Computed values

Task: estimate the r²SCAN+rVV10 result for amorphous C48B26N26 at 2.574 g/cm³ (remark: a learned potential made the glass; this method failed its lab check; its conductivities tend to be low).
Answer: vibrational thermal conductivity at 100 K in the Allen–Feldman model 0.452 W/m·K, vibrational thermal conductivity at 150 K in the Allen–Feldman model 0.821 W/m·K, vibrational thermal conductivity at 200 K in the Allen–Feldman model 1.19 W/m·K, vibrational thermal conductivity at 250 K in the Allen–Feldman model 1.52 W/m·K, vibrational thermal conductivity at 400 K in the Allen–Feldman model 2.22 W/m·K and vibrational thermal conductivity at 500 K in the Allen–Feldman model 2.50 W/m·K

Task: estimate the r²SCAN+rVV10 result for germanium-arsenic-tellurium glass (24 at.% Ge, 12 at.% As and 64 at.% Te) (remark: a learned potential made the glass; this method failed its lab check; its conductivities tend to be low).
Answer: vibrational thermal conductivity at 100 K in the Allen–Feldman model 0.126 W/m·K, vibrational thermal conductivity at 150 K in the Allen–Feldman model 0.131 W/m·K, vibrational thermal conductivity at 200 K in the Allen–Feldman model 0.132 W/m·K, vibrational thermal conductivity at 250 K in the Allen–Feldman model 0.133 W/m·K, vibrational thermal conductivity at 400 K in the Allen–Feldman model 0.134 W/m·K and vibrational thermal conductivity at 500 K in the Allen–Feldman model 0.134 W/m·K

Q: What does r²SCAN+rVV10 give for amorphous Al76Hf13Zr11 oxynitride with 37% N (remark: a learned potential made the glass; this method failed its lab check; its conductivities tend to be low)?
A: The vibrational thermal conductivity at 100 K in the Allen–Feldman model is 0.410 W/m·K, the vibrational thermal conductivity at 150 K in the Allen–Feldman model is 0.641 W/m·K, the vibrational thermal conductivity at 200 K in the Allen–Feldman model is 0.822 W/m·K, the vibrational thermal conductivity at 250 K in the Allen–Feldman model is 0.959 W/m·K, the vibrational thermal conductivity at 400 K in the Allen–Feldman model is 1.19 W/m·K and the vibrational thermal conductivity at 500 K in the Allen–Feldman model is 1.27 W/m·K.

Q: What does r²SCAN+rVV10 give for Hf-Ta-Al-Zr-O glass (cation ratio Hf:Ta:Al:Zr = 36:29:18:17) (remark: a learned potential made the glass; this method failed its lab check; its conductivities tend to be low)?
A: The vibrational thermal conductivity at 600 K in the Allen–Feldman model is 0.991 W/m·K.